HISS predicts that self-trapped holes (a peroxide at charge +2) in amorphous In-Ga-Zn oxide (In:Ga:Zn = 10:1:1) (on atoms within a few Å of an O site at the top of the valence band, originally bonded to In at 2.04 Å, In at 2.06 Å, In at 2.11 Å, Fermi level at the conduction band minimum, against the perfect film) (remark: a learned potential made the glass; not checked against measurements, and a related check on crystals missed; a single hole may be bound too weakly; one site in one model) has an E_form, charge state +1 of 2.06 eV. HISS predicts that one extra H2O molecule (intact or dissociated into two OH groups) in amorphous In-Ga-Zn-O (In:Ga:Zn = 3:1:1) (at a site beside a void where it rests at charge 0 as two hydroxyls, with O bonded to Ga at 1.89 Å, In at 2.23 Å, and O bonded to Ga at 1.97 Å, In at 2.23 Å, Fermi level at the conduction band minimum, against water vapour) (remark: a learned potential made the glass; not checked against measurements, and a related check on crystals missed; without dispersion; one site in one model) has an E_form, charge state 0 of -0.89 eV. HSE06 predicts that F_i in a-In-Ga-Zn-O (In:Ga:Zn = 5:1:6) (site of a twofold-coordinated fluoride anion at charge -1, F–Zn distances of 1.98 and 2.02 Å, Fermi energy at the conduction band edge, with respect to ½F2) (remark: a learned potential made the glass; not checked against measurements; one site in one model) has an E_form, charge state -1 of -3.08 eV. optB88-vdW//rev-vdW-DF2 predicts that SiClI/IrSi(011), Si-terminated, axes b < a < c (remark: the same calculation in rev-vdW-DF2 missed its lab check) has a formation energy with HCl(g), SiH4(g), HI(g) and H2(g) as reference species of -3.36 eV. optB88-vdW//rev-vdW-DF2 predicts that cyclic C(C)CCHCHCHCH adsorbed on the Ru(10-15) surface (remark: the same calculation in rev-vdW-DF2 missed its lab check) has a ΔEf [CH4(g)/H2(g) reference] of 5.83 eV. RPBE//rev-vdW-DF2 gives cyclo[C(CHCH3)CCHCHCH] adsorbed on Si-terminated NiSi2(111) (remark: the same calculation in rev-vdW-DF2 missed its lab check) a ΔEf [CH4(g)/H2(g) reference] of 8.99 eV. r2SCAN+rVV10//rev-vdW-DF2 predicts that CH2C surface species on an MoSi2(112) slab (tetragonal, Si-terminated) (remark: the same calculation in rev-vdW-DF2 missed its lab check; the surface itself rearranges) has a ΔEf [CH4(g)/H2(g) reference] of 2.25 eV. optB88-vdW//rev-vdW-DF2 gives SiClCH3 adsorbed on CoSi(100) exposing both Co and Si atoms (remark: the same calculation in rev-vdW-DF2 missed its lab check) a formation energy with CH4(g), SiH4(g), HCl(g) and H2(g) as reference species of -1.54 eV. optB88-vdW//rev-vdW-DF2 predicts that CHNH on CsCl-type RuSi(110) terminated by both Ru and Si (remark: the same calculation in rev-vdW-DF2 missed its lab check) has a ΔEf (vs. CH4(g), NH3(g), H2(g)) of 1.54 eV. DD-PBE0 predicts that an interstitial N2 molecule in a-InGaZnO of composition In:Ga:Zn = 1:4:1 (at a site next to a void, relaxing in charge state 0 to molecular N2 with one N not bonded to any metal and the other bonded to In at 2.48 Å, Fermi level at the CBM, relative to N2 gas) (remark: a learned potential made the glass; not checked against measurements; without dispersion; one site in one model) has an E_form, charge state 0 of 1.69 eV. optB88-vdW//rev-vdW-DF2 gives Ni(CH2CHCH) on the Al/Ni-terminated (110) surface of NiAl at an initial Al(CH3) coverage of 6.4 nm⁻² (supercell area of 0.94 nm²) (remark: the same calculation in rev-vdW-DF2 missed its lab check on clean surfaces; the layer rearranges into a higher form than its reference, and a lower one may exist; an adsorbed state may be short-lived) an E_form (ref. Ni(s), CH4(g), H2(g)) of 4.38 eV and a shift in adsorption energy vs. the clean surface (positive if weaker) of 0.55 eV. r2SCAN gives a substitutional fluorine impurity (F_O) in an amorphous oxide of In and Zn in the atomic ratio 1:3 (oxygen position formerly bound to zinc at 1.96, 1.96 and 1.99 Å and indium at 2.18 Å, Fermi level at the bottom of the conduction band, relative to half a molecule each of F2 and O2) (remark: a learned potential made the glass; not checked against measurements; one site in one model; may include the glass's own relaxation) an E_form, charge state +1 of -1.46 eV. HISS gives Cl on O's site in amorphous In-Ga-Zn oxide (In:Ga:Zn = 2:2:1) (at an O site originally bonded to Ga at 1.86 Å, In at 2.09 Å, In at 2.23 Å, Fermi level at the conduction band minimum, against ½Cl2 and ½O2) (remark: a learned potential made the glass; not checked against measurements; one site in one model) an E_form, charge state +1 of 1.50 eV. r2SCAN gives N_O in amorphous In-Ga-Zn-O (In:Ga:Zn = 3:2:1) (on the oxygen site formerly bound to gallium at 1.88 Å, zinc at 1.98 Å and indium at 2.36 and 2.58 Å, Fermi energy at the conduction band edge, with respect to ½N2 and ½O2) (remark: a learned potential made the glass; not checked against measurements, and a related check on crystals missed; one site in one model) an E_form, charge state +1 of 5.20 eV and an E_form, charge state -1 of 3.60 eV. HSE06 (relaxed in HSE06) gives an interstitial O2 molecule in amorphous InGaZnO4 (mean over sites beside voids, Fermi level at the conduction band minimum, against O2 gas) (remark: a learned potential made the glass; not checked against measurements, and a related check on crystals missed; without dispersion) an E_form, charge state 0 of 1.01 eV, an E_form, charge state -1 of 0.18 eV and an E_form, charge state -2 of -0.28 eV. optB88-vdW//rev-vdW-DF2 predicts that the Mo2N(001) slab (β phase, Mo/N termination) with Mo(HBr)(NH)Br3 adsorbed (remark: the same calculation in rev-vdW-DF2 missed its lab check) has a formation energy w.r.t. Mo(s) + HBr(g) + NH3(g) + H2(g) of -6.50 eV.